Calculated properties

amorphous In-Ga-Zn-O (In:Ga:Zn = 3:1:2), O atom (neighbours Ga at 1.81 Å (which has 4 O), Zn at 1.90 Å (5 O), In at 2.23 Å (6 O); 3.4 Å from the defect) at an O vacancy (charge 0; the missing O was bonded to 2 In and 1 Ga; nearest metals In at 1.7 Å, In at 2.3 Å, Ga at 2.4 Å, Ga at 3.1 Å and Zn at 3.5 Å)
functional: LAK with a full core hole on r2SCAN geometries
remark: such values missed their lab check; a learned potential made the glass; it may ionize in a larger cell
O K-edge absorption onset shift relative to the same atom without the defect: -0.27 eV
change in oxygen K-edge X-ray absorption centroid energy from that of the same atom without the defect: 0.22 eV